Calculated properties

isolated neutral B–Cs diatomic system, lowest electronic state found, relative to the separate atoms; scalar-relativistic LDA (remark: not checked against measurements); interaction energy at a separation of 0.6 Å 358.4 eV; interaction energy at a separation of 0.7 Å 220.2 eV; interaction energy at a separation of 0.8 Å 143.3 eV; interaction energy at a separation of 0.9 Å 96.39 eV; interaction energy at a separation of 1 Å 65.09 eV; interaction energy at a separation of 1.1 Å 43.39 eV
hydroxylated m-ZrO2(-111) slab carrying 4.5 bridging OH per nm², reaction Hf(NMe2)4 → Hf(NMe2)3* + NMe2* (Hf(NMe2)4 = tetrakis(dimethylamido)hafnium), 1.33 nm² cell, gas at 10 Pa; transition-state theory on r2SCAN+rVV10 (remark: this method missed its lab check on sticking probabilities; includes a rearrangement of the surface; with estimated vibrations); log10 of the attempt frequency for reaction from the adsorbed state in s⁻¹ at 250 °C 13.2; log10(k/s⁻¹) from the adsorbed state at 250 °C 0.7
bare Si(100) in the p(2×2) buckled-dimer reconstruction, surface Si atom (bonded to 3 Si, and to Hf of the adsorbate; 0.3 Å below the adsorbate-free surface's top heavy atom) beside the adsorbed product of the step HfCp(NMe2)3 → Hf(C5H5)(NMe2)2* + NMe2*, coverage 0.85 per nm²; HSE06 ΔSCF on r2SCAN+rVV10 geometries (remark: its lab check passed, but had no case like this; the product may have lower forms); Si 2p3/2 binding energy (referenced to the vacuum level of the adsorbate-free surface, calibrated to one measured line) 104.09 eV; binding energy offset of the silicon 2p3/2 photoemission peak from the substrate's own peak -0.20 eV
SiCl3I(ads) → SiCl3(ads) + I(ads) on TiSi(210) (Si termination, b < c < a setting); optB88-vdW//rev-vdW-DF2 (remark: not checked against measurements); reaction energy relative to isolated adsorbed species, without coadsorbate interactions -1.69 eV